compound	case	theory	remark	core-level Mo 3d5/2 binding energy (from the Fermi level, calibrated to one measured line) [eV]	core-level Mo 3d5/2 binding-energy shift (relative to the substrate's own line) [eV]	initial-state part of the Mo 3d5/2 shift (relative to the substrate's own line) [eV]	final-state (screening) part of the Mo 3d5/2 shift (relative to the substrate's own line) [eV]
Mo(110), with half a layer of O in threefold hollows (2×1)	surface Mo atom (bonded to H, O and 10 Mo, and to S of the adsorbate; 1.1 Å below the adsorbate-free surface's top heavy atom) beside reacted BuSH (split into C4H9S (on Mo) and H (on Mo)), coverage 0.89 per nm²	r2SCAN ΔSCF on r2SCAN+rVV10 geometries	its lab check passed, but had no case like this; other products may be lower	228.10	0.21	0.30	-0.09